Computed values

Calculations on VZnSn₄ in P4/mcc with r2SCAN yield a free-carrier plasma frequency of 3.12 eV, a Fermi-surface rms average of v_F of 3.97 ×10⁵ m/s, a product of resistivity and mean free path of 22.2 ×10⁻¹⁶ Ω m², a min. plasma freq. of 2.84 eV, an ω_p,max of 3.61 eV and a ρλ along the most favorable axis of 16.9 ×10⁻¹⁶ Ω m².